At the HSE06 level, the (10-10) surface of Sc4Rh2CuZn (space group R-3m) (5.3 Å film) shows a work function of 3.3 eV.

According to SevenNet-0 (machine-learned potential), Cu7Ag (space group P-6m2) has a shear modulus (VRH average) of 38.37 GPa, a VRH-averaged elastic modulus E of 105.2 GPa, a Γ-point frequency of the computational cell's topmost phonon branch of 232.0 1/cm, an enthalpy of mixing ΔH_mix with respect to pure P63/mmc silver and P63/mmc copper of 54.06 meV/atom, a Poisson's ratio (Voigt–Reuss–Hill average) of 0.371 and a speed of sound (longitudinal, polycrystalline) of 4.534 km s⁻¹.

At the TM level, orthorhombic AlGaSe₃ (space group #36) (remark: doubtful: it includes the strain energy of another functional's geometry) shows an E_form of -0.7 eV atom⁻¹.

According to HSE06+D3, a two-dimensional crystal of alpha-MgCl₂ (2 layers) has an electron effective mass m* of 0.38 m_0.

At the LDA level, Se substituting for N (next to 1 Al, 4 Sc and 1 Y) in YSc2AlN4 (space group Cmmm) (1 in 16) (remark: doubtful: it includes the strain energy of another functional's geometry) shows a substitution energy of 3.0 eV.

At the r2SCAN level, tetragonal Al₂Cu₂Co (space group #107) shows an a-axis lattice constant of 2.951 angstrom, a c-axis lattice parameter of 14.03 angstrom, a calculated density of 6.526 g cm⁻³, an average nearest-neighbor distance of 2.476 angstrom and a separation of the closest pair of atoms of 2.414 angstrom.

According to r2SCAN, the (101̄1) facet of rhombohedral Al₄Co₃ (space group #166) (3.4 Å film) has a magnetic moment of 0.4 μB per atom.

At the HSEsol level, a two-dimensional crystal of ordered InSiTe₀.₅S₂.₅ (remark: doubtful) shows a CBM depth below vacuum of 4.3 eV.

According to HSE06, Ta-site Hf (HfTa) in baddeleyite-type TaNO (1 in 8) (remark: doubtful: it includes the strain energy of another functional's geometry) has a substitution energy of 0.6 eV.

At the LDA level, the neutral Cu self-interstitial (Cuᵢ) in hexagonal Zn₉Cu₂Ca (space group #191) (36-atom cell, from the pure elements) (remark: doubtful: it includes the strain energy of another functional's geometry) shows a defect formation enthalpy ΔHf of 0.0 eV.

At the HSE06 level, a neutral Sr antisite on the Si site (SrSi) in cubic SrSiO₃ (space group #221) (40-atom cell) (remark: doubtful: the moment doesn't fit the electron count, so bands are partly filled on this k-mesh) shows a calculated widest gap in the density of states around EF of 6.693 eV, a calculated energy gap between occupied and unoccupied states of 0.000 eV, a net spin magnetic moment per cell of 0.500 μ_B and a maximum local spin moment of 0.049 μ_B.

At the HSE06 level, a neutral vacant Al site (VAl) in tetragonal AlZn (space group #129) (32-atom cell, Zn-rich) (remark: doubtful: it includes the strain energy of another functional's geometry) shows a defect formation enthalpy ΔHf of 0.6 eV.

According to r²SCAN+rVV10, orthorhombic Al₃MnV₁₂ (space group #47) has a DOS within ~0.4 eV of EF of 1.077 states/eV per atom.

At the r2SCAN level, CuAg3Sb4S8 (space group Pm) shows an E_form of -0.3 eV atom⁻¹.

According to PBEsol, a neutral vacant Y site (VY) (4-fold site) in monoclinic InY₄S₂ (space group #11) (28-atom cell) has a DOS within ~0.4 eV of EF of 0.631 states/eV per atom.

At the r²SCAN+rVV10 level, the (110) facet of orthorhombic Cu₄Co₃ (space group #44) (10.1 Å film) shows a DOS within ~0.2 eV of EF of 0.565 states/eV per atom, a spin polarization ratio near the Fermi energy of -45.49 % and a maximum local spin moment of 2.024 μ_B.